First-principles data

DFT (r2SCAN) predicts that H_i close to the Si(001)–Si<sub>4</sub>O<sub>5</sub>N<sub>2</sub> boundary (depth of 0.5 Å in amorphous Si<sub>4</sub>O<sub>5</sub>N<sub>2</sub> from interface 1, 1 Si neighbor(s) in charge state +1, 1 Si neighbor(s) in charge state -1) (remark: one site in one model; one charge is only metastable; includes a wider rearrangement of the stack; a lower state of another sort isn't counted; the H stays a proton, with its electrons on the stack's own atoms; not converged with the cell's size; the same calculation in HSE06 missed its lab check) has a Fermi energy relative to the Si VBM at which charge states +1 and 0 are equally stable of 0.92 eV and a Fermi energy relative to the Si VBM at which charge states 0 and -1 are equally stable of -0.42 eV.

r2SCAN+rVV10 predicts that Ru_3 on tetragonal W<sub>2</sub>N (β-Mo<sub>2</sub>N type), clean (001) surface (minimum-energy configuration found, non-reacted with the surface) (remark: this method missed its lab check; rests on an intact structure that is metastable against reacting with the surface; the slab's magnetism may be an artefact; the surface is metastable, as it has a lower form) has a per-atom dissociation energy of the supported cluster into isolated adatoms of 0.08 eV, an energy required to detach a single atom from the cluster onto the bare surface as an isolated adatom of 0.46 eV, an energy per atom relative to the bulk metal of 0.96 eV and a per-atom atomisation energy of the adsorbed cluster into gas-phase atoms, leaving the clean slab of 5.71 eV.

r2SCAN+rVV10//rev-vdW-DF2 predicts that O3 adsorbed on Ir(111) precovered with 9.7 O per nm² (1.03 nm² cell) (remark: the same calculation in rev-vdW-DF2 missed its lab check on clean surfaces; the layer rearranges into a higher form than its reference, and a lower one may exist; it may split as it lands; an adsorbed state may be short-lived; the search may have missed a lower arrangement of the layer) has a coverage-induced change in adsorption energy from the clean surface (positive if weaker) of 1.08 eV.

DFT-PBEsol predicts that a Ge dopant on a Ni site (GeNi) in B31 NiSi (remark: not checked against measurements) has a ΔE<sub>f</sub> at a hydrostatic volume change ΔV/V<sub>0</sub> = -1.5% of 144 meV, a ΔE<sub>f</sub> at a hydrostatic volume change ΔV/V<sub>0</sub> = +1.5% of -143 meV, a strain-induced change in formation energy, (001) biaxial strain of -2% of 269 meV, a strain-induced change in formation energy, (001) biaxial strain of +2% of -347 meV, a formation energy relative to the unstrained crystal at -1% strain under [100] uniaxial stress of -5 meV and a formation energy relative to the unstrained crystal at +1% strain under [100] uniaxial stress of -3 meV.

DFT (r2SCAN) predicts that the bound Cl–vacancy pair, with the vacancy on the N site, in Ta<sub>2</sub>N (space group P-31m) (the lowest of the inequivalent N sites, Cl next to 6 Ta, including the vacancy's formation, Cl taken from HCl with release of H2, removed N referred to the pure element) (remark: not checked against measurements) has a solution energy without ZPE correction of 7.16 eV and a solution energy E<sub>sol</sub> including zero-point energy of 7.18 eV.

DFT (r2SCAN) predicts that the bound I–vacancy pair, with the vacancy on the Al site, in ScAl<sub>3</sub> (space group Pm-3m) (I coordinated by 4 Sc and 8 Al, vacancy formation energy included, I from HI releasing H<sub>2</sub>, removed Al referenced to elemental Al) (remark: not checked against measurements) has a solution energy without ZPE correction of 3.17 eV and a solution energy E<sub>sol</sub> including zero-point energy of 3.18 eV.

rev-vdW-DF2 predicts that the decomposition of chemisorbed or physisorbed CH<sub>3</sub>CH(CH<sub>3</sub>)NC(CH<sub>3</sub>)NC(CH<sub>2</sub>)CH<sub>3</sub> to surface-bound CH<sub>3</sub>CH(CH<sub>3</sub>)NC(CH<sub>3</sub>)NC(CH)CH<sub>3</sub> and H on Co/Si-terminated CoSi(100) (remark: not checked against measurements) has a reaction energy relative to isolated adsorbed species, without coadsorbate interactions of 1.05 eV.

harmonic transition-state theory on rev-vdW-DF2 gives Ni(CO)<sub>4</sub>(ads) → Ni(CO)<sub>3</sub>(ads) + CO(ads) on mixed-terminated (Al/Ni) NiAl(110) (remark: this method missed its lab check on barriers) a base-10 logarithm of the forward reaction rate constant in s⁻¹ at 200 °C of 10.5, a base-10 logarithm of the forward reaction rate constant in s⁻¹ at 300 °C of 10.8, a base-10 logarithm of the forward reaction rate constant in s⁻¹ at 400 °C of 11.1, a log10 of the backward rate constant in site⁻¹ s⁻¹ at 300 °C and unit coverages of -2.8 and a log10 of the reactive sticking coefficient at 300 °C of -1.7.

B2GP-PLYP-D3(BJ)//ωB97X-D3(BJ) gives the ionizing electron–Ir(CO)(PF<sub>3</sub>) collision in the gas phase that yields the Ir(CO) cation, a neutral PF<sub>3</sub> fragment and 2 free electrons (remark: not checked against measurements) a minimum energy thermochemically required for the reaction at 0 K of 10.68 eV.

HSE06 ΔSCF on r2SCAN geometries predicts that a Ga atom (neighbours O at 1.82, 1.84, 1.86 and 1.91 Å; nearest metal Ga at 2.97 Å; 2.85 Å from the defect) at an O vacancy (charge +2; the missing O was bonded to 3 Ga; nearest metals Ga at 2.6 Å, Ga at 2.8 Å, Ga at 2.8 Å, Ga at 3.0 Å and Ga at 3.2 Å) in Ga<sub>2</sub>O<sub>3</sub> in the amorphous state (remark: not checked against measurements; a learned potential made the glass; without the cell's charged background, about 0.2 eV higher per unit of positive charge) has a Ga 2p binding energy relative to the average for gallium in the defect-free film of 0.62 eV.

PBEsol on HSE06 geometries predicts that interstitial Si in beta-Si3N4 (space group P63/m) (charge +3, spin 1/2, about Cs symmetry, nucleus: Si with 3 N at 1.74 to 1.93 Å and 1 Si at 2.46 Å, part of the defect and with the most spin) (remark: the isotropic part lacks core polarization) has a ²⁹Si Fermi contact term of -1286 MHz and an anisotropic part b of the silicon-29 hyperfine interaction (where A∥ = a + 2b) of -43.2 MHz.

DFT (r2SCAN) gives Cl at the Σ5 (310)/[001] symmetric tilt GB in body-centred cubic Mo (substitutional at a Mo site 0.8 Å from the GB plane, one solute per 0.78 nm²) (remark: this method missed its lab check) a solute segregation energy, referenced to a substitutional site in bulk Mo (negative values favour segregation) of -1.80 eV.

DFT-PBEsol predicts that the band of the O-H stretch of hydrogen-bonded OH bonded to two Hf (one mode per cell) at the reacting site after the step OH* + EtSH → SEt* + H2O on hydroxylated m-HfO<sub>2</sub>(-111) (2.3 terminal OH and 2.3 μ-OH per nm²) (cell area 1.3 nm²) (remark: the product may have lower forms) has a mean internuclear distance r of the bonds taking part in the stretch of 1.021 Å.

DFT (r2SCAN) predicts that interstitial F in RhAl (space group Pm-3m) (most stable site, F next to 2 Al) has a lowest of the three local vibrational mode energies of F (host atoms fixed) of 34 meV, a F vibrational energy ħω (middle of three modes, frozen host lattice) of 34 meV and a highest F vibrational frequency ħω in the rigid-lattice approximation of 67 meV.

HSE06 on r2SCAN geometries predicts that an O atom (bonded to 1 In, 1 Ga and 1 Zn; 3.92 Å from the defect) at an O vacancy holding two H (charge 0; as two H on metals; the missing O was bonded to 1 Ga and 2 Zn; nearest metals Zn at 1.5 Å, Zn at 2.7 Å, Zn at 2.8 Å, Zn at 3.5 Å and Ga at 3.5 Å) in InGaZnO<sub>4</sub> in the amorphous state (remark: such values missed their lab check; a learned potential made the glass; the structure isn't a minimum in HSE06; includes a lasting rearrangement of the glass) has a nuclear quadrupole coupling constant C_Q of ¹⁷O of 5.34 MHz.

DFT-PBEsol gives the [11-2]-oriented open step edge on the (111) face of CoSi<sub>2</sub> (fluorite structure, unreconstructed, terrace ending in a whole Si-Co-Si layer, one layer high, from the vicinal (153) surface with terraces 5.6 Å wide, second lowest-energy edge termination in PBEsol at midway chemical potentials, whose least coordinated atom is Si with 5 neighbours, stoichiometric, for the Si atom with 5 neighbours within 2.76 Å) an outward displacement from the bulk position normal to the vicinal surface of -0.12 Å and an average bond length change relative to bulk of -2.5 %.

rev-vdW-DF2 on r2SCAN+rVV10 geometries predicts that one He atom in organosilicate glass (SiCOH) with one methyl group to three Si (modelled as Si30C10O55H30) (remark: not checked against measurements; the glass is a bond-switching model; in some cells the top is approximate, as no saddle converged, or what the saddle joins is unconfirmed) has a median permeation activation energy E<sub>P</sub> (5 cells, maximum along the most favorable pathway through the glass, measured from the free gas) of 0.14 eV and an activation energy for diffusion, from the most stable site to the top of the easiest path through the glass (median of 5 cells) of 0.19 eV.

LAK on r2SCAN geometries predicts that an O atom (neighbours Zn at 1.89 Å (which has 3 O), Zn at 1.91 Å (4 O), Zn at 2.06 Å (4 O), Zn at 2.21 Å (5 O); 5.06 Å from the defect) at an O vacancy (charge +1; the missing O was bonded to 3 In and 1 Zn; nearest metals In at 2.3 Å, In at 2.4 Å, Zn at 2.5 Å, In at 2.8 Å and Ga at 3.0 Å) in amorphous In-Ga-Zn oxide (In:Ga:Zn = 2:1:3) (remark: a learned potential made the glass; this form is never the stable one in HSE06) has a s-like net spin within the atom's PAW radius of 0.003 electrons and an α minus β p-electron population in the atom's PAW sphere of 0.062 electrons.

BEEF-vdW on rescaled rev-vdW-DF2 geometries gives substitutional Ga at the Mo site 4.6 Å below the Si-terminated (10-11) surface of hexagonal MoSi<sub>2</sub> (remark: the same calculation in rev-vdW-DF2 missed its lab check on pure metals) a ΔE<sub>sub</sub> (Ga from GaH<sub>3</sub>(g) − 3/2 H<sub>2</sub>(g), Mo to Mo(s)) of 2.63 eV.

harmonic transition-state theory on rev-vdW-DF2 predicts that the elementary step AlHBr* + * → AlH* + Br* on W(110) (remark: this method missed its lab check on barriers) has a base-10 logarithm of the forward reaction rate constant in s⁻¹ at 200 °C of 9.6, a base-10 logarithm of the forward reaction rate constant in s⁻¹ at 300 °C of 10.1, a base-10 logarithm of the forward reaction rate constant in s⁻¹ at 400 °C of 10.4 and a log10 of the backward rate constant in site⁻¹ s⁻¹ at 300 °C and unit coverages of 8.6.

RPBE//r2SCAN+rVV10 gives the reaction Si2H6(g) → Si2H5* + H* (dissociative adsorption) at the two atoms of one dimer (bare Ge and bare Ge) on clean Ge<sub>0.875</sub>Sn<sub>0.125</sub>(001)-(2×1) surface, pseudomorphically strained to Ge (−1.9% strain) (2.56 nm² surface cell) (remark: not checked against measurements; one random arrangement of the alloy) an adsorption energy of the reactant before it reacts (negative values mean binding) of 0.29 eV and an E<sub>rxn</sub> (product vs. separated reactants) of -0.65 eV.

RPBE//r2SCAN+rVV10 predicts that a neutral In atom on Si's site in Si(001)-(2×1):H at an in-plane strain of +3.0% (2.51 nm² surface cell) (remark: r2SCAN+rVV10 missed its lab check) has an E<sub>seg</sub>, 9th → 1st (outermost) layer (negative if favorable) of -0.07 eV, an energy change on moving the atom from the ninth to the second layer of -0.16 eV, a segregation energy from the ninth to the third atomic layer (between the dimer rows), negative if favourable of -0.34 eV, an E<sub>seg</sub>, 9th → 3rd layer, under a dimer row (negative if favorable) of 0.25 eV, a segregation energy from layer 9 to layer 4 (between dimer rows), negative if favorable of -0.20 eV and a segregation energy from the ninth to the fourth atomic layer (under a dimer row), negative if favourable of 0.21 eV.

harmonic transition-state theory on RPBE//rev-vdW-DF2 predicts that the elementary step Mo(NH)(OH)Cl* → Mo(NH)(OH)* + Cl* on β-Mo<sub>2</sub>N(001) (Mo/N termination) has a base-10 logarithm of the forward reaction rate constant in s⁻¹ at 200 °C of 11.6, a base-10 logarithm of the forward reaction rate constant in s⁻¹ at 300 °C of 11.7, a base-10 logarithm of the forward reaction rate constant in s⁻¹ at 400 °C of 11.9 and a log10 of the backward rate constant in site⁻¹ s⁻¹ at 300 °C and unit coverages of 9.8.

hybrid DFT (HSE06) predicts that B on Si's site next to interstitial H in Si2N2O (space group Cmc21) (in its lowest form at each charge) (remark: the supercell may bias an open shell's anisotropy; a charge isn't stable at this strain; not checked against measurements) has a (+1/0) charge transition level above the VBM at +1.5% hydrostatic volume change of -0.003 eV, a defect level E(+1/0) − E<sub>v</sub>, (001) biaxial strain of +2% of -0.391 eV and a Fermi level above E<sub>V</sub> at which the stable charge state changes between +1 and 0, at +1% strain under uniaxial stress along [100] of -0.053 eV.